r2SCAN gives Ag₂TeF₆ in P-31m (remark: doubtful: it relaxed to a cell whose proportions differ from the given one's by over 8%) a mean electron mass of 0.58 electron masses. PBEsol predicts that BAlN₂ in R3m has a mean electron mass of 0.40 electron masses. r2SCAN+rVV10 gives KAg₂VO₄ in I-42m (remark: doubtful: it relaxed to a cell whose proportions differ from the given one's by over 8%) a mean electron mass of 1.16 electron masses. N12 gives SrPdBr₆ in R-3 a mean electron mass of 1.83 electron masses. PBEsol predicts that AlB2PAs2 in Imm2 has a mean electron mass of 0.34 electron masses. PBEsol predicts that BeCdGeS₂O₂ in C2 has a mean electron mass of 0.24 electron masses. PBEsol gives MnAlSi in I4mm (remark: doubtful) a mean electron mass of 0.98 electron masses. TASK gives CsLiTeBr₅Cl in P1 a mean electron mass of 3.32 electron masses.